Calculated properties

r²SCAN + a Boltzmann size-effect model gives Ta2Be (space group I4/mcm) ((110) top surface, current along [001], single crystal with fully diffuse surfaces) (remark: not checked against measurements; its bulk resistivity comes from a calculation that missed its lab check) a square-wire resistivity at 295 K and 5 nm linewidth of 35.4 μΩ-cm, a square-wire resistivity at 295 K and 10 nm linewidth of 29.0 μΩ-cm and a square-wire resistivity at 295 K and 20 nm linewidth of 25.7 μΩ-cm.

PBEsol + a Boltzmann size-effect model gives GeRh₃Y₂ (space group R3̄m, no. 166) (single-crystalline, specularity parameter p = 0, average over crystal orientations) (remark: not checked against measurements; its bulk resistivity comes from a calculation that missed its lab check) a square-wire resistivity at 295 K and 5 nm linewidth of 65.0 μΩ-cm, a square-wire resistivity at 295 K and 10 nm linewidth of 47.7 μΩ-cm, a square-wire resistivity at 295 K and 20 nm linewidth of 39.0 μΩ-cm and a square-wire resistivity at 295 K and 50 nm linewidth of 34.1 μΩ-cm.

RPBE + a Boltzmann size-effect model gives Ge₂LuNi₂ (space group I4/mmm, no. 139) (single-crystalline, specularity parameter p = 0, average over crystal orientations) (remark: not checked against measurements; its bulk resistivity comes from a calculation that missed its lab check) a square-wire resistivity at 295 K and 5 nm linewidth of 51.7 μΩ-cm, a square-wire resistivity at 295 K and 10 nm linewidth of 39.5 μΩ-cm, a square-wire resistivity at 295 K and 20 nm linewidth of 33.4 μΩ-cm and a square-wire resistivity at 295 K and 50 nm linewidth of 29.9 μΩ-cm.

r²SCAN + a Boltzmann size-effect model predicts that titanium tin carbide MAX phase (space group P6₃/mmc, no. 194) ((101̄1) surface orientation, in-plane transport direction orthogonal to [1̄21̄0], no grain boundaries, purely diffuse surface scattering) (remark: not checked against measurements; its bulk resistivity comes from a calculation that missed its lab check) has a square-wire resistivity at 295 K and 5 nm linewidth of 63.3 μΩ-cm, a square-wire resistivity at 295 K and 10 nm linewidth of 45.2 μΩ-cm and a square-wire resistivity at 295 K and 20 nm linewidth of 36.0 μΩ-cm.

r²SCAN + a Boltzmann size-effect model predicts that Cu₂Si₂Y (space group I4/mmm, no. 139) (J ∥ [11̄0] on (111), single crystal, Fuchs-Sondheimer-type diffuse surfaces with p = 0) (remark: not checked against measurements; its bulk resistivity comes from a calculation that missed its lab check) has a square-wire resistivity at 295 K and 5 nm linewidth of 34.5 μΩ-cm, a square-wire resistivity at 295 K and 10 nm linewidth of 22.3 μΩ-cm and a square-wire resistivity at 295 K and 20 nm linewidth of 16.1 μΩ-cm.

r²SCAN + a Boltzmann size-effect model gives CrB-type tantalum monoboride ((110) surface orientation, in-plane transport direction orthogonal to [001], no grain boundaries, purely diffuse surface scattering) (remark: not checked against measurements; its bulk resistivity comes from a calculation that missed its lab check) a square-wire resistivity at 295 K and 5 nm linewidth of 35.2 μΩ-cm, a square-wire resistivity at 295 K and 10 nm linewidth of 21.9 μΩ-cm and a square-wire resistivity at 295 K and 20 nm linewidth of 15.1 μΩ-cm.

r²SCAN + a Boltzmann size-effect model predicts that Heusler Cu₂InSc (space group Fm3̄m, no. 225) (single-crystalline, specularity parameter p = 0, average over crystal orientations) (remark: not checked against measurements; its bulk resistivity comes from a calculation that missed its lab check) has a square-wire resistivity at 295 K and 5 nm linewidth of 41.6 μΩ-cm, a square-wire resistivity at 295 K and 10 nm linewidth of 27.6 μΩ-cm, a square-wire resistivity at 295 K and 20 nm linewidth of 20.5 μΩ-cm and a square-wire resistivity at 295 K and 50 nm linewidth of 16.4 μΩ-cm.

r²SCAN + a Boltzmann size-effect model gives Ga (gallium) (space group Cmcm, no. 63) ((101) surface orientation, in-plane transport direction orthogonal to [101̄], no grain boundaries, purely diffuse surface scattering) (remark: not checked against measurements; the lattice has imaginary phonons at 295 K in one or more functionals) a square-wire resistivity at 295 K and 5 nm linewidth of 29.3 μΩ-cm, a square-wire resistivity at 295 K and 10 nm linewidth of 19.4 μΩ-cm and a square-wire resistivity at 295 K and 20 nm linewidth of 14.5 μΩ-cm.

r²SCAN + a Boltzmann size-effect model gives AlB₂ (aluminum diboride) (space group P6/mmm, no. 191) (J ∥ [112̄0] on (0001), single crystal, Fuchs-Sondheimer-type diffuse surfaces with p = 0) (remark: not checked against measurements; its bulk resistivity comes from a calculation that missed its lab check) a square-wire resistivity at 295 K and 5 nm linewidth of 30.8 μΩ-cm, a square-wire resistivity at 295 K and 10 nm linewidth of 17.5 μΩ-cm and a square-wire resistivity at 295 K and 20 nm linewidth of 10.7 μΩ-cm.

r²SCAN + a Boltzmann size-effect model gives Hf₂Si (dihafnium silicide) (space group I4/mcm, no. 140) (single-crystalline, specularity parameter p = 0, average over crystal orientations) (remark: not checked against measurements; its bulk resistivity comes from a calculation that missed its lab check) a square-wire resistivity at 295 K and 5 nm linewidth of 81.1 μΩ-cm, a square-wire resistivity at 295 K and 10 nm linewidth of 54.1 μΩ-cm, a square-wire resistivity at 295 K and 20 nm linewidth of 40.2 μΩ-cm and a square-wire resistivity at 295 K and 50 nm linewidth of 32.0 μΩ-cm.

r²SCAN + a Boltzmann size-effect model predicts that Al2Ti (space group Cmmm) ((110) top surface, current in that plane and perpendicular to [001], single crystal with fully diffuse surfaces, with the a axis shorter than b) (remark: not checked against measurements; its bulk resistivity comes from a calculation that missed its lab check) has a square-wire resistivity at 295 K and 5 nm linewidth of 60.8 μΩ-cm, a square-wire resistivity at 295 K and 10 nm linewidth of 37.9 μΩ-cm and a square-wire resistivity at 295 K and 20 nm linewidth of 26.5 μΩ-cm.

r²SCAN + a Boltzmann size-effect model predicts that InLi₂Pd (space group F4̄3m, no. 216) ((111) surface orientation, in-plane transport direction orthogonal to [101̄], no grain boundaries, purely diffuse surface scattering) (remark: not checked against measurements; its bulk resistivity comes from a calculation that missed its lab check) has a square-wire resistivity at 295 K and 5 nm linewidth of 25.2 μΩ-cm, a square-wire resistivity at 295 K and 10 nm linewidth of 16.6 μΩ-cm and a square-wire resistivity at 295 K and 20 nm linewidth of 12.3 μΩ-cm.

r²SCAN + a Boltzmann size-effect model predicts that Pd₂Ta (space group Immm, no. 71) ((011) surface orientation, in-plane transport direction orthogonal to [100], no grain boundaries, purely diffuse surface scattering) (remark: not checked against measurements; its bulk resistivity comes from a calculation that missed its lab check) has a square-wire resistivity at 295 K and 5 nm linewidth of 67.5 μΩ-cm, a square-wire resistivity at 295 K and 10 nm linewidth of 47.5 μΩ-cm and a square-wire resistivity at 295 K and 20 nm linewidth of 37.1 μΩ-cm.

r²SCAN + a Boltzmann size-effect model gives LiPd₂Sn (space group Fm3̄m, no. 225) ((111) surface orientation, in-plane transport direction orthogonal to [101̄], no grain boundaries, purely diffuse surface scattering) (remark: not checked against measurements; its bulk resistivity comes from a calculation that missed its lab check; the phonons aren't converged; the lattice has imaginary phonons at 295 K in one or more functionals) a square-wire resistivity at 295 K and 5 nm linewidth of 25.2 μΩ-cm, a square-wire resistivity at 295 K and 10 nm linewidth of 17.2 μΩ-cm and a square-wire resistivity at 295 K and 20 nm linewidth of 13.1 μΩ-cm.

r²SCAN + a Boltzmann size-effect model predicts that LuPd2Si2 (space group I4/mmm) ((111) top surface, current in that plane and perpendicular to [1-10], single crystal with fully diffuse surfaces) (remark: not checked against measurements; its bulk resistivity comes from a calculation that missed its lab check) has a square-wire resistivity at 295 K and 5 nm linewidth of 23.0 μΩ-cm, a square-wire resistivity at 295 K and 10 nm linewidth of 16.5 μΩ-cm and a square-wire resistivity at 295 K and 20 nm linewidth of 13.3 μΩ-cm.

r²SCAN + a Boltzmann size-effect model predicts that CaNi₂Si₂ (space group I4/mmm, no. 139) (J ∥ [100] on (001), single crystal, Fuchs-Sondheimer-type diffuse surfaces with p = 0) (remark: not checked against measurements; its bulk resistivity comes from a calculation that missed its lab check) has a square-wire resistivity at 295 K and 5 nm linewidth of 30.0 μΩ-cm, a square-wire resistivity at 295 K and 10 nm linewidth of 21.8 μΩ-cm and a square-wire resistivity at 295 K and 20 nm linewidth of 17.6 μΩ-cm.

r²SCAN + a Boltzmann size-effect model gives half-Heusler NiSbZn (J ∥ [110] on (001), single crystal, Fuchs-Sondheimer-type diffuse surfaces with p = 0) (remark: not checked against measurements; its bulk resistivity comes from a calculation that missed its lab check) a square-wire resistivity at 295 K and 5 nm linewidth of 29.0 μΩ-cm, a square-wire resistivity at 295 K and 10 nm linewidth of 18.0 μΩ-cm and a square-wire resistivity at 295 K and 20 nm linewidth of 12.5 μΩ-cm.

r²SCAN + a Boltzmann size-effect model predicts that B19 WIr (space group Pmma) ((101) top surface, current along [010], single crystal with fully diffuse surfaces) (remark: not checked against measurements; its bulk resistivity comes from a calculation that missed its lab check) has a square-wire resistivity at 295 K and 5 nm linewidth of 21.3 μΩ-cm, a square-wire resistivity at 295 K and 10 nm linewidth of 17.0 μΩ-cm and a square-wire resistivity at 295 K and 20 nm linewidth of 14.4 μΩ-cm.

r²SCAN + a Boltzmann size-effect model predicts that Ag₂Ge₂Sr (space group I4/mmm, no. 139) ((100) surface orientation, in-plane transport direction orthogonal to [010], no grain boundaries, purely diffuse surface scattering) (remark: not checked against measurements; its bulk resistivity comes from a calculation that missed its lab check) has a square-wire resistivity at 295 K and 5 nm linewidth of 32.0 μΩ-cm, a square-wire resistivity at 295 K and 10 nm linewidth of 20.5 μΩ-cm and a square-wire resistivity at 295 K and 20 nm linewidth of 14.7 μΩ-cm.

r²SCAN + a Boltzmann size-effect model gives MgAg2Cd (space group Fm-3m) ((111) top surface, current along [10-1], single crystal with fully diffuse surfaces) (remark: not checked against measurements; its bulk resistivity comes from a calculation that missed its lab check) a square-wire resistivity at 295 K and 5 nm linewidth of 25.3 μΩ-cm, a square-wire resistivity at 295 K and 10 nm linewidth of 14.7 μΩ-cm and a square-wire resistivity at 295 K and 20 nm linewidth of 9.37 μΩ-cm.

r²SCAN + a Boltzmann size-effect model gives Co₂HfSi₂ (space group I4/mmm, no. 139) ((111) surface orientation, in-plane transport direction orthogonal to [11̄0], no grain boundaries, purely diffuse surface scattering) (remark: not checked against measurements; its bulk resistivity comes from a calculation that missed its lab check) a square-wire resistivity at 295 K and 5 nm linewidth of 23.0 μΩ-cm, a square-wire resistivity at 295 K and 10 nm linewidth of 15.5 μΩ-cm and a square-wire resistivity at 295 K and 20 nm linewidth of 11.7 μΩ-cm.

r²SCAN + a Boltzmann size-effect model gives MgPPd₅ (space group P4/mmm, no. 123) (J ∥ [010] on (100), single crystal, Fuchs-Sondheimer-type diffuse surfaces with p = 0) (remark: not checked against measurements; its bulk resistivity comes from a calculation that missed its lab check) a square-wire resistivity at 295 K and 5 nm linewidth of 44.5 μΩ-cm, a square-wire resistivity at 295 K and 10 nm linewidth of 28.7 μΩ-cm and a square-wire resistivity at 295 K and 20 nm linewidth of 20.5 μΩ-cm.

r²SCAN + a Boltzmann size-effect model gives MoIr3 (space group P63/mmc) ((11-20) top surface, current along [0001], single crystal with fully diffuse surfaces) (remark: not checked against measurements; its bulk resistivity comes from a calculation that missed its lab check) a square-wire resistivity at 295 K and 5 nm linewidth of 25.4 μΩ-cm, a square-wire resistivity at 295 K and 10 nm linewidth of 20.1 μΩ-cm and a square-wire resistivity at 295 K and 20 nm linewidth of 17.3 μΩ-cm.

r²SCAN + a Boltzmann size-effect model predicts that RuSb (space group Pnma, no. 62) (J ∥ [100] on (010), single crystal, Fuchs-Sondheimer-type diffuse surfaces with p = 0) (remark: not checked against measurements; its bulk resistivity comes from a calculation that missed its lab check) has a square-wire resistivity at 295 K and 5 nm linewidth of 136 μΩ-cm, a square-wire resistivity at 295 K and 10 nm linewidth of 116 μΩ-cm and a square-wire resistivity at 295 K and 20 nm linewidth of 106 μΩ-cm.